DFT results

We ran r2SCAN on PdNi5 (space group P-62m, No. 189) and found that its total magnetic moment per atom is 0.66 μB per atom.

When the Hf3MnIr2 (110) surface (space group P4/mmm, No. 123) (film thickness 6.9 Å) is calculated with r2SCAN, the total magnetic moment per atom is 0.42 μB per atom.